DFT results

We ran Boltzmann equation in the hybrid HSE06 on tetragonal BaTa4O6 (space group P4/mmm, tetragonal) and found that its wave-like tunneling fraction of κ_L at 300 K from the Boltzmann transport equation with HSE06 is 1.12 % and its mean relative phonon linewidth at 300 K (BTE, HSE06) is 0.70 %. When tetragonal Ni4FeS4 (space group I-42m, tetragonal) is calculated with r2SCAN, the max. atomic moment is 2.54 μ_B, the magnetization is 0.01 T, the spin polarization ratio at the Fermi energy (absolute value) is 68 % and the energy advantage of parallel spin alignment over the best alternative arrangement is 29 meV per magnetic atom. When HgIn2S4 thiospinel is calculated with HSE06 with spin-orbit coupling where it matters, over all directions, the effective mass of electrons is 0.11 m_e. When orthorhombic Ba2YAlTe5 (space group Cmc21, orthorhombic) is calculated with r2SCAN, the G-modulus is 16 GPa and the Young's modulus is 40 GPa. We ran r2SCAN on orthorhombic Ca2LaCu6 (space group Imma, orthorhombic) and found that its ratio of the two largest principal plasma energies (smaller/larger) is 0.98, its flat-surface solar absorptance is 35 %, its T_vis (daylight, 200 nm thick film) is 0.00 %, its −ε_1/ε_2 at 555 nm is 0.50, its reflectivity at 555 nm is 58 % and its reflectivity difference ΔR between polarisations at λ = 555 nm is 11 points. We ran r2SCAN on orthorhombic Mg5Zn6(131) (space group Cmmm, orthorhombic) and found that its surface formation energy is 0.76 J/m^2. When rhombohedral HoAu3Al7 (space group R-3c, rhombohedral) (wavelength: 633, thickness: 10) is calculated with PBEsol, the minimum ħω_p over polarizations is 2.36 eV, the ratio of the two largest principal plasma energies (smaller/larger) is 1, the reflectivity at 633 nm is 61 %, the −ε_1/ε_2 at 633 nm is 0.00, the L* is 82 and the a* (CIE 1976 L*a*b*) is 0.00. When monoclinic Cd2Si2AsP3 (space group C2, monoclinic) (temperature: 300, mass of: Cd, mass: 24.3) is calculated with Boltzmann equation in r2SCAN, with Cd's mass set to 24.3, the off-diagonal share of the phonon thermal conductivity at 300 K from r2SCAN Boltzmann transport with one atomic species assigned a different mass is 0.60 %, the r2SCAN BTE 4ph share of heat-carrying phonon scattering at T = 300 K with mass substitution on one element is 8.1 %, the phonon mean free path at 50% cumulative lattice thermal conductivity at 300 K (BTE, r2SCAN, one element's mass changed) is 210.9 nm, the κ_L along a at 300 K (BTE, r2SCAN, one element's mass modified) is 17.17 W/(m K), the b-axis lattice thermal conductivity at 300 K (BTE, r2SCAN) with the atomic mass of one element changed is 16.76 W/(m K) and the lattice thermal conductivity along the c axis at 300 K (BTE, r2SCAN, one element's mass modified) is 18.53 W/(m K). We ran AMSET without the carriers' screening of phonons (r2SCAN's bands fitted to HSE06's, with spin-orbit coupling) on orthorhombic K2AgSb (space group Cmcm, orthorhombic) and found that its Fröhlich scattering fraction for electrons in the impurity-free crystal at 600 K is 98 %, its n-type power factor anisotropy at 600 K (AMSET, best-axis peak over worst-axis value at the same doping) is 4.5, its AMSET power factor at 600 K and optimal electron doping along the most favourable axis is 9.6 μW/(cm K²), its σ (AMSET, n_e = 10¹⁹ cm⁻³, T = 600 K) is 28 S/cm and its electron drift mobility μ computed using AMSET at a carrier density of 10¹⁹ cm⁻³ and 600 K is 17 cm² V⁻¹ s⁻¹. We ran r2SCAN on the (0001) surface of Co3Al4 (space group R-3m) and found that its work function is 4.59 eV. When tetragonal SrSbSe2F (space group P4/nmm, tetragonal) is calculated with HSE06, the calculated smallest direct band-gap energy E_g,dir is 0.14 eV. We ran r2SCAN on BaRuO4 (space group P21/c) and found that its max. atomic moment is 0.79 μ_B, its magnetization is 0.00 T and its energy advantage of parallel spin alignment over the best alternative arrangement is -5 meV per magnetic atom. When monoclinic Mg2CdSe3 (space group Cc, monoclinic) is calculated with r2SCAN, the total magnetic moment per atom is 0.00 μB/atom. When tetragonal Y2GeO2 (space group I4/mmm, tetragonal) is calculated with r2SCAN+rVV10, the width of the transparency window above the lowest plasmon is 0.59 eV, the spectral width of the hyperbolic region is 1.97 eV, the CIE 1976 a,b chroma is 65, the L* is 78, the a* (CIE 1976 L*a*b*) is 1 and the b* value is 65. When orthorhombic As4Se3S3 (space group Pmc21, orthorhombic) is calculated with HSE06+D3, the calculated smallest direct band-gap energy E_g,dir is 1.32 eV, the calculated band gap including spin-orbit coupling is 1.21 eV, the calculated density is 4.92 g/cm^3 and the formation energy ΔE_cp relative to the most competing phases is 47 meV/atom. In the lab, As4Se3S3 (amorphous) shows an optical gap of 2.0 eV and a density of 3.92 g/cm³. When tetragonal InPS4 (space group I-4, tetragonal) is calculated with HSE06, the enthalpy of formation is -0.46 eV atom⁻¹. When HfH2Te (space group R3m) is calculated with a fit to the RPA's screening (on r2SCAN's bands), the screening parameter is 1.34 Å⁻¹. When fcc Ag is calculated with phonons alone in r2SCAN, at 300 K, the electron λ_mfp(300 K) is 49.2 nm and the phonon contribution to the electrical resistivity at 300 K at the r2SCAN level, with any spin-orbit coupling (SOC) correction included is 1.78 micro-ohm cm. We ran r2SCAN+rVV10 on Hg3ZnS4 (space group P-43m) and found that its B_0 is 66 GPa. When cubic LiBC4N4 (space group P-43m, cubic) is calculated with r2SCAN (remark: without LO-TO splitting), the highest phonon wavenumber at q = 0 (without LO–TO splitting) is 2334 cm-1. When orthorhombic PbTm2S4(100) (space group Pnma, orthorhombic) is calculated with r2SCAN, the surface formation energy is 0.43 J/m^2. We ran r2SCAN on the (20-23) surface of SrBe3O4 (space group P-62c) and found that its surface formation energy is 1.31 J/m^2. We ran HSE06 with spin-orbit coupling where it matters, over all directions on orthorhombic Y3GaO6 (space group Cmc21, orthorhombic) and found that its effective mass of electrons is 0.48 m_e. We ran r2SCAN+U on LuTiO3 perovskite and found that its B_0 is 189 GPa.